{"formula": "Nb8Ru", "sg": "I4/mmm, #139", "xc": "r²SCAN", "shear modulus [GPa]": 48.0, "Young's modulus E [GPa]": 133, "Poisson ratio": 0.38, "D_calc [g/cm3]": 8.94, "modulus of hydrostatic compression [GPa]": 192, "universal elastic anisotropy index": 0.63}
{"formula": "SrYAgSe3", "sg": "Cmcm, #63", "xc": "r2SCAN+rVV10", "shear modulus [GPa]": 18.6, "Young's modulus E [GPa]": 49.9, "Poisson ratio": 0.34, "D_calc [g/cm3]": 5.71, "modulus of hydrostatic compression [GPa]": 51.7, "universal elastic anisotropy index": 7.0}
{"formula": "SmCuPb", "sg": "P63/mmc", "xc": "r²SCAN", "shear modulus [GPa]": 43.9, "Young's modulus E [GPa]": 110, "Poisson ratio": 0.25, "D_calc [g/cm3]": 9.89, "modulus of hydrostatic compression [GPa]": 69.1, "universal elastic anisotropy index": 0.40}
{"formula": "C3H7MnNO6", "sg": "Pna21, #33", "xc": "r2SCAN+U+rVV10", "shear modulus [GPa]": 12.1, "Young's modulus E [GPa]": 32.1, "Poisson ratio": 0.32, "D_calc [g/cm3]": 2.06, "modulus of hydrostatic compression [GPa]": 30.0, "universal elastic anisotropy index": 0.23}
{"formula": "ThSbSe", "sg": "P4/nmm, #129", "xc": "r2SCAN+rVV10", "shear modulus [GPa]": 40.9, "Young's modulus E [GPa]": 106, "Poisson ratio": 0.30, "D_calc [g/cm3]": 9.02, "modulus of hydrostatic compression [GPa]": 87.1, "universal elastic anisotropy index": 0.59}
{"formula": "triclinic Na4P4O12·4H2O", "xc": "r²SCAN", "shear modulus [GPa]": 15.1, "Young's modulus E [GPa]": 38.7, "Poisson ratio": 0.28, "D_calc [g/cm3]": 2.18, "modulus of hydrostatic compression [GPa]": 28.5, "universal elastic anisotropy index": 0.36, "experiment": "NaH2PO4 (P21/c): density = 2.36 g/cm³"}
{"formula": "Sc3FeGe3", "sg": "C2/m, #12", "xc": "r²SCAN", "shear modulus [GPa]": 64.2, "Young's modulus E [GPa]": 158, "Poisson ratio": 0.23, "D_calc [g/cm3]": 5.40, "modulus of hydrostatic compression [GPa]": 99.3, "universal elastic anisotropy index": 0.13}
{"formula": "MgPtCuGa", "sg": "F-43m, #216", "xc": "r²SCAN", "shear modulus [GPa]": 31.7, "Young's modulus E [GPa]": 88.1, "Poisson ratio": 0.39, "D_calc [g/cm3]": 10.1, "modulus of hydrostatic compression [GPa]": 135, "universal elastic anisotropy index": 9.0}